Calculated properties

compound & symmetry & case & functional & result \\
\hline
MgPb$_{3}$O$_{4}$ & P$\bar{4}$3m & - & DFT (r2SCAN) & lowest zone-center optical phonon frequency (negative if imaginary) -169.6 cm⁻¹ \\
Y$_{4}$NO$_{3}$ & Pm$\bar{3}$m & - & DFT (PBEsol) & lowest zone-center optical phonon frequency (negative if imaginary) 167.1 cm⁻¹; dimensionless electron–phonon coupling λ$_{el}$-ph 0.540; 300 K electron mean free path 6.749 nm \\
Zn$_{2}$SnSe$_{4}$ & I$\bar{4}$ & at p = 6 GPa & DFT (PBEsol) & lowest zone-center optical phonon frequency (negative if imaginary) 63.83 cm⁻¹ \\
BaSiN$_{2}$ & I$\bar{4}$2d & (110)-plane biaxial strain: +2.4%, cell clamped out of plane & DFT (r2SCAN) & lowest zone-center optical phonon frequency (negative if imaginary) 68.45 cm⁻¹; average ε$_{∞}$ 5.625; directionally averaged long-wavelength refractive index 2.372 \\